InAlGa2AsSb3 in Pm by r²SCAN+D3(BJ) → enthalpy of mixing ΔH_mix from the Pm end members InAl3AsSb3 and InGa3AsSb3 2.021 meV per atom